Simulation summary

orthorhombic MgTiZn4 (Pmmm, No. 47) | DFT (r2SCAN) | electronic density of states at the Fermi level N(EF): 0.30 per eV per atom
Ir7Al (Fm-3m) | DFT (r2SCAN) | shear modulus μ: 203 GPa | Young's modulus (Y): 508 GPa | transverse contraction ratio: 0.25 | crystallographic density Dx: 20.2 g/cm^3 | bulk modulus (K): 344 GPa | elastic anisotropy index Aᵁ: 0.23
tetragonal LiAcAsH (P4/nmm, No. 129) | DFT (r2SCAN) | electron effective mass mn* (density of states): 0.65 m₀ | effective density of states in the conduction band at 300 K: 1.3e+19 per cm³ | CB1–CB2 separation: 1.19 eV | effective mass of a hole (m*h): 0.51 m₀ | effective hole mass for density of states calculations: 0.84 m₀ | valence-band effective DOS at 300 K: 1.9e+19 per cm³
orthorhombic CsNa2NpO5 (Immm, No. 71) | DFT (r2SCAN) | absolute value of eQV_zz/h at the sodium nucleus: 3.28 MHz | position of the highest-frequency peak in the sodium NQR spectrum: 1.69 MHz | Vzz(Np): -50.6 ×10²¹ V/m² | asymmetry parameter η of the Np EFG tensor: 0.07
orthorhombic RbHg2Se2I (Cmcm, No. 63) | r2SCAN+rVV10 | mean Bader basin volume V_Bader of Rb: 29.1 Å3 | mean Bader basin volume V_Bader of Hg: 28.9 Å3 | mean Bader basin volume V_Bader of Se: 35.3 Å3 | mean Bader basin volume V_Bader of I: 56.9 Å3
AcBiSnO6 (P-31c) | r2SCAN shifted to the HSE06 gap | optical absorption edge at 1 μm⁻¹ (direct transitions only): 3.91 eV | calculated absorption edge offset above Eg: 0.51 eV | optical absorption edge at 10 μm⁻¹ (direct transitions only): 4.22 eV | coefficient of direct absorption for 589 nm light: 0.00 per μm | ideal solar cell efficiency for a 0.5 μm thick absorber with direct absorption only: 0.3 %
GaPSe2S2 (P222) | r2SCAN+rVV10 | atomic volume: 26.8 Å³ per atom
orthorhombic La4Ni3Si (Pmm2, No. 25) | DFT (r2SCAN) | heat of formation: -0.41 eV atom⁻¹
tetragonal Y4ScCu5 (P4/mmm, No. 123) | DFT (r2SCAN) | Y 4d PDOS per atom integrated over occupied states: 2.3 | occupied Y 4d band center relative to the Fermi level: -2.00 eV | Sc 3d PDOS per atom integrated over occupied states: 1.9 | occupied Sc 3d band center relative to the Fermi level: -1.83 eV | Cu 3d PDOS per atom integrated over occupied states: 9.7 | occupied Cu 3d band center relative to the Fermi level: -3.20 eV
Sr6As2PI3 (C2/m) | r2SCAN with spin–orbit coupling | valence-band spin-splitting energy: 0.00 meV | valence-band spin-splitting coefficient α: 0.00 eV Å | CB spin splitting: 0.00 meV | coefficient α of the linear-in-k spin splitting in the conduction band: 0.00 eV Å
monoclinic RbNa2ZrF8 (P2/m, No. 10) | hybrid DFT (HSE06) | calculated Eg^dir: 4.55 eV
orthorhombic K2AgBi (Cmcm, No. 63) | r2SCAN+rVV10 shifted to the HSE06 gap | RI at 589 nm (along a): 3.41 | real part of the refractive index for E ∥ b at 589 nm: 5.28 | index of refraction along c at a wavelength of 589 nm: 4.62